We ran rev-vdW-DF2//r²SCAN+rVV10 on the reaction GaCl(g) → GaCl* (adsorption of a growth species) on clean GaAs(001)-c(4×4)β (1.28 nm² cell) (remark: not checked against measurements; includes a rearrangement of the surface) and found that its E_ads (negative for exothermic adsorption) is -0.70 eV.
We ran r²SCAN on r²SCAN+rVV10 geometries on a freestanding (01-12)-oriented α-Al₂O₃ (corundum structure, R-3c) film 8 cation layers thick (indexed on a 4.8 × 4.8 × 13.0 Å cell, in-plane lattice relaxed, with areas as cut, bare) (remark: not checked against measurements) and found that its specific surface energy (mean of both faces) is 2.0 J/m2, its energy relative to the bulk α (corundum, R-3c) phase is 370.2 meV per cation and its absolute vacuum-level difference between the two surfaces is 0.00 eV.